## B2 AlRh (space group Pm-3m), on the lattice of FeRh
PBEsol results
remark: doubtful
density of states within about 0.2 eV of the Fermi level: 0.271 states/eV per atom
mean Fermi velocity: 5.700 10⁵ m/s

## Au5Sb (space group R32), +0.8% biaxial strain in the (0001) plane
WC results
remark: doubtful
density of states within about 0.2 eV of the Fermi level: 0.260 states/eV per atom

## TaWS2Se2 (space group P3m1), +0.75% biaxial strain in the (0001) plane
rVV10 results
remark: doubtful: the average over energy may be far from the value at the Fermi level itself, and can even change the other way
density of states within about 0.2 eV of the Fermi level: 0.468 states/eV per atom

## S4SnV, 2D sheet, on the lattice of NbSnS4
PBEsol results
density of states within about 0.2 eV of the Fermi level: 0.425 states/eV per atom
spin polarisation near the Fermi level: 57.13 %
largest spin moment on one atom: 0.619 μB